Task: estimate the optB88-vdW//r2SCAN+rVV10 result for the reaction [C5H9O2]* + Ru(tmm)(CO)3 → [C5H9O2]Ru(tmm)(CO)2* + CO (Ru(tmm)(CO)3 = tricarbonyl(trimethylenemethane)ruthenium) at a full inhibitor layer of pivalic acid (bound by tBuCOOH → C5H9O2* + ½ H2; 3.4 per nm²) on clean Cu(111) surface (1.48 nm² periodic slab model) (remark: not checked against measurements; a higher saddle may lie on the way; an unconfirmed saddle).
Answer: transition-state energy (relative to the separated reactants) 2.26 eV and activation barrier (from the adsorbed state) 2.87 eV

Task: estimate the r2SCAN result for vacancy-compensated Sb-doped ZrO2 (monoclinic, P21/c) with 12.5% Sb on cation sites and 3.12% vacancies on O sites (σ = 0, single SQS configuration, Zr28Sb4O62).
Answer: mean static permittivity (at fixed strain) 23.4, lowest principal static permittivity (at fixed strain) 19.1, middle principal static permittivity (at fixed strain) 23.7 and highest principal static permittivity (at fixed strain) 27.4

Q: What does r2SCAN+rVV10 give for a free-standing (010) slab of polar orthorhombic (Pca21) ZrO2 with 3 cation layers (polar axis along c, clean surfaces) (remark: not checked against measurements; it may have no barrier to the lower form; only metastable)?
A: The surface energy (mean of both faces) is 2.38 J/m2, the energy relative to the bulk monoclinic (P21/c) phase is 1360.3 meV per cation, the energy above the lowest structure found for this film is 394 meV per cation and the magnitude of the difference between its faces' vacuum levels is 0.33 eV.

Task: estimate the scalar-relativistic r2SCAN result for a single gas-phase pair of neutral Pd and In atoms (for the lowest state found, signed by the polarity of the indium end).
Answer: dipole moment (0.35 Å apart) -1.13 D, dipole moment (0.4 Å apart) -1.28 D, dipole moment (0.45 Å apart) -1.67 D, dipole moment (0.5 Å apart) -1.09 D, dipole moment (0.6 Å apart) 1.18 D and dipole moment (0.7 Å apart) 1.29 D

Task: estimate the r2SCAN result for an O atom (neighbours Ga at 1.83 Å (which has 4 O), In at 2.12 Å (4 O), In at 2.18 Å (6 O); 4.22 Å from the defect) at an O vacancy holding one H (charge 0; as H on metal; the missing O was bonded to 1 In, 1 Ga and 1 Zn; nearest metals Zn at 1.9 Å, Ga at 1.9 Å, In at 2.2 Å, Ga at 3.3 Å and Ga at 3.8 Å) in amorphous In-Ga-Zn oxide (In:Ga:Zn = 3:2:1) (remark: not checked against measurements; a learned potential made the glass; this form is never the stable one in HSE06).
Answer: isotropic ¹⁷O hyperfine coupling -81.0 MHz, principal ¹⁷O hyperfine value (smallest in size) -66.0 MHz, principal ¹⁷O hyperfine value (middle in size) -67.0 MHz and principal ¹⁷O hyperfine value (largest in size) -111 MHz

Task: estimate the HSE06-D3//r2SCAN+rVV10 result for AlCl3 adsorbed on non-crystalline SiO2 after drying, with strained, exposed Si atoms and 1.4 free OH per square nanometre (not dissociated, surface concentration 0.69E14 cm-2) (remark: the same calculation in r2SCAN+rVV10 missed its lab check; one small patch, and a learned potential made the glass; the surface is metastable, as it has a lower form; at best metastable, as a reacted form is lower in r2SCAN+rVV10).
Answer: adsorption energy (against half a free Al2Cl6 molecule) -0.95 eV

Task: estimate the HSE06 result for a water interstitial (H2O or 2 OH) in amorphous In-Ga-Zn oxide of atomic ratio In:Ga:Zn = 10:1:1 (at a site beside a void where it rests at charge 0 as two hydroxyls, with O bonded to In at 2.15 Å, In at 2.17 Å, and O bonded to In at 2.22 Å, In at 2.23 Å, In at 2.25 Å, Fermi level at the conduction band minimum, against water vapour) (remark: a learned potential made the glass; not checked against measurements, and a related check on crystals missed; without dispersion; one site in one model).
Answer: formation energy (charge 0) -1.44 eV

Q: What does transition-state theory on optB88-vdW//r2SCAN+rVV10 give for the reaction Ru(tmm)(CO)3 → Ru(tmm)(CO)2* + CO (Ru(tmm)(CO)3 = tricarbonyl(trimethylenemethane)ruthenium) at a full inhibitor layer of pyridine (bound by pyridine + H* → C5H6N*; 1.4 per nm²), less one molecule per cell, on amorphous TiO2 with 4.1 OH/nm² (in-plane cell area 1.46 nm², pressure of the gas 10 Pa) (remark: not checked against measurements; an unconfirmed saddle; one patch of a glass that a learned potential made; with estimated vibrations)?
A: The log10 of the rate constant of the reaction from the adsorbed state in s⁻¹ (250 °C) is -3.4.

Task: estimate the rev-vdW-DF2 result for Ta(NH2)Cl2* on the N-terminated ε-TaN(10-11) surface (remark: this method missed its lab check).
Answer: formation energy (against Ta(s), HCl(g), NH3(g) and H2(g)) -5.25 eV

Task: estimate the ωB97M-V//PBE0-D3(BJ) result for the gas-phase reaction AlI3 + HF → AlFI2 + HI.
Answer: reaction enthalpy at 298 K -33.8 kJ/mol, Gibbs energy of reaction at 298 K and 1 bar -38 kJ/mol, Gibbs energy of reaction at 500 K and 1 bar -42 kJ/mol and Gibbs energy of reaction at 700 K and 1 bar -46 kJ/mol

Q: What does rev-vdW-DF2 give for an adsorbed layer of SiCl on Si-terminated NiSi2(111) (periodic surface cell of 1.15 square nanometres) (remark: lies above a mixture of thinner and denser layers in rev-vdW-DF2)?
A: The work function (1.7 per nm²) is 4.92 eV, the mean Bader charge per adsorbate (1.7 per nm²) is 0.04 e, the work function (6.1 per nm²) is 5.02 eV, the mean Bader charge per adsorbate (6.1 per nm²) is 0.07 e, the work function (9.5 per nm²) is 5.55 eV and the mean Bader charge per adsorbate (9.5 per nm²) is 0.05 e.

Q: What does r2SCAN give for BaTiO3 (space group P4mm) (tetragonal perovskite structure, in shear on (010) along [001], other stresses relaxed) (remark: in r2SCAN the structure is unstable, or nearly so, even before it's strained)?
A: The distance between the Ti-O neighbours that the load stretches most (at 10.5% shear strain) is 2.459 Å, the distance between the Ti-O neighbours that the load stretches most (at 12.2% shear strain) is 2.555 Å, the distance between the Ti-O neighbours that the load stretches most (at 14% shear strain) is 2.666 Å, the distance between the Ti-O neighbours that the load stretches most (at 14.8% shear strain) is 2.723 Å, the distance between the Ti-O neighbours that the load stretches most (at 15.8% shear strain) is 2.803 Å and the distance between the Ti-O neighbours that the load stretches most (at 17.5% shear strain) is 2.989 Å.

Q: What does r2SCAN ΔSCF on r2SCAN+rVV10 geometries give for a surface Ru atom (bonded to H, 6 Al and 4 Ru; level with the adsorbate-free surface's top heavy atom; one of 2 alike) beside reacted PH3 (split into HP (on Ru) and 2 × H (on Ru)) on bare RuAl(110) (coverage 1.00 per nm²) (remark: its lab check passed, but had no case like this; its calibration, in a metal, may not carry over; other products may be lower)?
A: The core-level Ru 3d5/2 binding energy (from the Fermi level, calibrated to one measured line) is 278.61 eV.

Q: What does HSE06 at r2SCAN's lattice give for interstitial Si in 4H-SiC (space group P63mc) (4H polytype, charge -2, C1 symmetry, local vibrational mode: the highest of 4 found about its light atoms, mostly of atoms other than the defect's Si) (remark: further local modes may be missing; may lie within the host's longitudinal optical band)?
A: The harmonic wavenumber is 983 cm-1.

Q: What does ωB97M-V/SMD//B3LYP-D4 with no outer waters give for the aqueous speciation reaction [NbO(OH)3(H2O)2] + NH3 = [NbO(NH3)(OH)3(H2O)] + H2O (remark: not checked against measurements, and ωB97M-V/SMD's mean absolute error on binding constants is 8.1 log units)?
A: The log10 of the equilibrium constant at 25 °C is 3.5 and the standard Gibbs energy of reaction at 25 °C is -20.1 kJ/mol.

Q: What does r2SCAN + T-matrix and Boltzmann transport give for Co incorporated on the In sublattice in GaInZnO4 (space group #160) (ordered structure, neutral defect, directionally averaged) (remark: this method missed its lab check; the real, disordered material conducts heat much less well)?
A: The lattice thermal conductivity at 300 K (1e17 defects/cm³) is 24.8 W/(m K), the lattice thermal conductivity at 300 K (1e18 defects/cm³) is 24.7 W/(m K), the lattice thermal conductivity at 300 K (1e19 defects/cm³) is 24.6 W/(m K), the lattice thermal conductivity at 300 K (1e20 defects/cm³) is 23.0 W/(m K) and the lattice thermal conductivity at 300 K (1e21 defects/cm³) is 16.6 W/(m K).

Q: What does PBEsol (partly with r2SCAN force constants) + T-matrix and Boltzmann transport give for F on O's site in α-Ga2O3 (space group R-3c) (charge +1, no free-carrier scattering, 1e20 defects/cm³) (remark: the same calculation in r2SCAN missed its lab check on dopants that give free carriers; the defect's scattering is probably a little low)?
A: The lattice thermal conductivity at 300 K (perpendicular to c) is 14.6 W/(m K) and the lattice thermal conductivity at 300 K (along c) is 15.2 W/(m K).

Task: estimate the r2SCAN+rVV10 result for a free-standing (011) film of 8 cation layers cut from monoclinic (P21/c) HfO2 (with 3 H2O taken up on each face per 37 Å² cell) (remark: the same calculation in HSE06 missed its lab check; sensitive to the arrangement of H; the k-mesh can miss a band edge).
Answer: ionisation energy (from the bulk band edge, mean of both faces) 5.89 eV

Task: estimate the r2SCAN+rVV10 result for the reaction Hf-N + H2O → Hf-OH + H-N of one molecule with one Hf-N bond in non-crystalline Hf2Si2O5N2 (single typical bond, r = 2.12 Å, nearest neighbors 3 O + 2 N for the attacked Hf and 1 Si + 2 Hf for the leaving N, θ = 99° and 135° to the bond at that N) (remark: a learned potential made the glass; other bonds change too; the attacked bond doesn't fully break).
Answer: zero-point correction to the reaction energy (from the free gas and the empty glass) 0.13 eV

Task: estimate the r2SCAN-D4//ωB97X-D3(BJ) result for gaseous GeMe3(OiPr) (name: isopropoxytrimethylgermane) (remark: not checked against measurements).
Answer: vertical ionization energy 8.64 eV and adiabatic ionization energy 8.37 eV

Task: estimate the optB88-vdW on rev-vdW-DF2 geometries result for an ordered monolayer of the carboxylic acid C11H5F17O2 (R-COOH → RCOO* + ½ H2, R = 1H,1H,2H,2H-perfluorodecyl) on bare Ru(0001) surface (3.17 molecules per square nanometre, with 2 in the computational cell) (remark: this kind of calculation missed its lab check; such changes were mostly too negative; noisy by about 0.05 eV).
Answer: change in work function on coating -0.02 eV

Task: estimate the B2GP-PLYP-D3(BJ)//ωB97X-D3(BJ) result for the gas-phase dissociative electron attachment e⁻ + MeN=CH2 → H2CN + CH3⁻ (parent molecule: N-methylmethanimine) (remark: not checked against measurements).
Answer: thermochemical threshold energy at 0 K 3.06 eV

Task: estimate the HSE06 result for As on C's site next to a vacancy of C in C (space group Fd-3m) (in its lowest form at each charge).
Answer: lowest principal value of the elastic dipole (positive if it expands the crystal) (charge -1, Fermi level at the valence band top) -20.1 eV, middle principal value of the elastic dipole (positive if it expands the crystal) (charge -1, Fermi level at the valence band top) 31.8 eV and highest principal value of the elastic dipole (positive if it expands the crystal) (charge -1, Fermi level at the valence band top) 31.8 eV

Q: What does scalar-relativistic PBE0 give for an isolated pair of neutral Hf and Ta atoms (lowest electronic state found, head-on collision, by centre-of-mass energy) (remark: not checked against measurements; lacks spin-orbit coupling, which matters here)?
A: The distance of closest approach (at 1 eV) is 1.825 Å, the distance of closest approach (at 3 eV) is 1.750 Å, the distance of closest approach (at 10 eV) is 1.612 Å, the distance of closest approach (at 30 eV) is 1.424 Å and the distance of closest approach (at 100 eV) is 1.187 Å.

Task: estimate the r2SCAN+rVV10 result for a free-standing (001) film of 2 cation layers cut from non-polar orthorhombic (Pbcn) Hf0.5Zr0.5O2 (indexed on a 5.0 × 5.7 × 5.2 Å cell, Hf and Zr in alternate planes, bare) (remark: not checked against measurements; the film left that phase as it relaxed, and what it became depends on the search).
Answer: mean cation Bader charge in cation layer 1 (counted from the surface, mean of both faces) 2.60 e

Task: estimate the r2SCAN-D4//ωB97X-D3(BJ) result for the gas-phase dissociative ionization e⁻ + Ti(vinyl)Cl3 → Ti(vinyl)Cl2 + Cl⁺ + 2 e⁻ (remark: not checked against measurements).
Answer: thermochemical threshold energy at 0 K 17.29 eV

Q: What does B2GP-PLYP-D3(BJ)//ωB97X-D3(BJ) give for gaseous CF2BrI (name: bromodifluoroiodomethane) (remark: not checked against measurements)?
A: The vertical electron affinity is 0.37 eV, the adiabatic electron affinity is 1.53 eV and the anion vertical detachment energy is 2.72 eV.

Q: What does RPBE//rev-vdW-DF2 give for the MoSi2(10-11) surface reaction SiCl2N(CH3)2* → SiClN(CH3)2* + Cl* (hexagonal crystal structure, Si-terminated slab)?
A: The activation barrier from the adsorbed reactant is 0.38 eV.

Task: estimate the r2SCAN result for a Zn atom (with a share of the trapped electrons; neighbours O at 1.97, 2.05 and 2.07 Å; nearest metal Zn at 2.50 Å; 1.58 Å from the defect) at an O vacancy holding one H (charge -1; as H on metal; the missing O was bonded to 4 Zn; nearest metals Zn at 1.1 Å, Zn at 1.6 Å, Zn at 2.2 Å, Zn at 3.2 Å and Zn at 3.3 Å) in non-crystalline In–Ga–Zn oxide with [In]:[Ga]:[Zn] = 1:1:4 (remark: such values missed their lab check; a learned potential made the glass; metals trap two of the electrons, and in HSE06 such forms are almost never as stable as charge +1; includes a lasting rearrangement of the glass).
Answer: quadrupole coupling C_Q of ⁶⁷Zn -11.6 MHz and field-gradient asymmetry η 0.07

Q: What does r2SCAN on r2SCAN+rVV10 geometries give for an O atom (bonded to H and C) of intact adsorbed acetic acid on bare (110) face of NiAl (coverage = 1.08/nm2) (remark: at best metastable, as a reacted form is lower)?
A: The Bader charge of O (ground state) is -1.24 e, the Bader charge of O (with the core hole, counting its charge) is -0.79 e and the adsorbate's gain of Bader electrons with the core hole (which overstates the charge transfer) is 0.72.

Task: estimate the r2SCAN result for magnesium- and hafnium-codoped wurtzite GaN, with 8.33% and 8.33% of cation sites occupied, respectively ((0001)-oriented film at -2% biaxial strain, single Ga40Mg4Hf4N48 special quasirandom structure) (remark: not checked against measurements).
Answer: electromechanical coupling kt² 1.8 %

Q: What does r2SCAN give for Ba interstitial in hydrogenated amorphous silicon carbonitride (a-SiCN:H, 39 at.% H) (lowest-energy site per supercell, averaged over supercells) (remark: not checked against measurements; the glass is a bond-switching model)?
A: The transition level above valence band (+2/0) is 1.56 eV.